1. In-Ga-Zn oxide (amorphous, 3:1:2 metal atomic ratio), In atom (bonded to 6 O; 3.69 Å from the defect) at an O vacancy holding one H (charge +1; as H on metal; the missing O was bonded to 3 In and 1 Zn; nearest metals Zn at 2.0 Å, In at 2.2 Å, In at 2.5 Å, In at 2.5 Å and In at 3.6 Å): r²SCAN (remark: not checked against measurements; a learned potential made the glass; without the cell's charged background, about 0.2 eV higher per unit of positive charge; with the core hole its sign may differ) initial-state In 1s binding-energy shift (relative to its element's mean in the defect-free film) -0.07 eV, initial-state In 1s binding-energy shift (relative to the same atom without the defect) 0.03 eV
2. Si dangling bond (two Si and one O back bonds) near the interface of Al₂O₃ on Si(001) with a SiO₂ interlayer, d = 0.5 Å into Si, interface 4: lower Si(001)/SiO₂: HISS (remark: one site in one model; one charge is only metastable; the same calculation in HSE06 failed its lab check) transition level above valence band of Si (0/-1) 1.67 eV
3. Ru(0001) at a terrace loading of 1.0 Cl/nm², etch step *RuO3 + *Cl → RuO3Cl(g) (the Ru is an adatom, and takes Cl from the terrace), 1.01 nm² supercell: transition-state theory on r2SCAN+rVV10 (remark: not checked against measurements; a higher saddle may lie on the way; a lower path may exist; a structure isn't fully relaxed; the products lie above the transition state) log10 of the rate constant of crossing the barrier in s⁻¹ (25 °C) -4.2, log10 of the rate constant of crossing the barrier in s⁻¹ (250 °C) 3.3, log10 of the rate constant of crossing the barrier in s⁻¹ (600 °C) 7.4
4. the reaction SiICH3* → CH3* + SiI* on Si-terminated tetragonal MoSi2(112): harmonic transition-state theory on RPBE//rev-vdW-DF2 (remark: the surface itself rearranges) log10 of the forward rate constant in s⁻¹ (200 °C) -0.3, log10 of the forward rate constant in s⁻¹ (300 °C) 2.0, log10 of the forward rate constant in s⁻¹ (400 °C) 3.6, log10 of the backward rate constant in s⁻¹ (300 °C, per site at unit coverages) -0.9